DFT results

Crystal  Space group  Functional  Average volume per atom [Å³ per atom]
PrPtPdAl  P6$_3$mc  PBEsol  19.1